{"formula": "surface-bound AlH(CH3)Cl on aluminum-terminated Ni2Al3(10-11)", "xc": "r²SCAN+rVV10//rev-vdW-DF2", "remark": "the same calculation in rev-vdW-DF2 missed its lab check on binding energies", "G_ads (harmonic), 10 Pa, 200 °C [eV]": -1.10, "G_ads (harmonic), 10 Pa, 300 °C [eV]": -0.83, "G_ads (harmonic), 10 Pa, 400 °C [eV]": -0.56}